First-principles data

HSE06 ΔSCF on r2SCAN+rVV10 geometries run on clean monoclinic HfO2(-111) surface, Cl atom (in Cl3Si; bonded to Si, and to Hf of the surface; one of 2 alike) of reacted SiCl4 (split into Cl3Si (on Hf and O) and Cl (on Hf)), surface concentration Γ = 0.76 nm⁻² (remark: not checked against measurements; other products may be lower) finished: Cl 2p3/2 binding energy shift relative to Cl bonded to Si in gas-phase SiCl4 = -0.92 eV
HSE06 ΔSCF on r2SCAN+rVV10 geometries run on OH-terminated α-cristobalite SiO2(101) bearing 4.9 single Si–OH groups per square nanometer, Cl atom (in Cl3HMoS; bonded to Mo; one of 3 alike) of the adsorbed product of the step O-MoCl4* + H2S → O-MoCl3(SH)* + HCl (earlier: MoCl5 binds at O-H and loses Cl as HCl), surface concentration Γ = 0.61 nm⁻² (remark: not checked against measurements; the product may have lower forms) finished: Cl 2p3/2 binding energy shift relative to Cl bonded to H in gas-phase HCl = -2.48 eV
r2SCAN ΔSCF on r2SCAN+rVV10 geometries run on clean (0001) surface of ruthenium, Cl atom (in ClTi; bonded to Ti) of the adsorbed product of the step TiCl2* → TiCl* + Cl* (earlier: TiCl4 dissociates at its bond to Cl, then the fragment gives Cl to the face), surface concentration Γ = 0.99 nm⁻² (remark: not checked against measurements; the product may have lower forms; a charge-transfer final state, so the main line may lie higher) finished: Cl 2p3/2 core-level shift (CLS) from Cl bound to Ti in gas-phase TiCl4 after conversion to the vacuum scale by adding the adsorbate-free surface's work function = -3.06 eV, electronic relaxation part of the work-function-corrected chlorine 2p3/2 XPS shift vs. Cl attached to Ti in TiCl4 vapour (Φ of the adsorbate-free surface added) = -1.80 eV
PBEsol ΔSCF on r2SCAN+rVV10 geometries run on amorphous Al2O3 with 7.2 F per nm², Cl atom (bonded to Ta; Cl-Ta 2.33 Å) of intact adsorbed TaCl5, coverage 0.90 per nm² (remark: not checked against measurements; one small patch, and a learned potential made the glass; the surface is metastable, as it has a lower form; a bond of the surface opens) finished: E_B(Cl 2p3/2) − E_B(Cl 2p3/2 of gaseous TaCl5, site bonded to Ta at 2.27 Å) = -1.48 eV
PBEsol ΔSCF on r2SCAN+rVV10 geometries run on p(2×1)-O/Mo(110) (0.5 ML, threefold hollow), Cl atom (in Cl3Hf; bonded to Hf) of the adsorbed product of the step HfCl4 → HfCl3* + Cl*, surface concentration Γ = 0.89 nm⁻² (remark: not checked against measurements; the product may have lower forms) finished: Cl 2p3/2 core-level shift (CLS) from Cl bound to Hf in gas-phase HfCl4 after conversion to the vacuum scale by adding the adsorbate-free surface's work function = -1.96 eV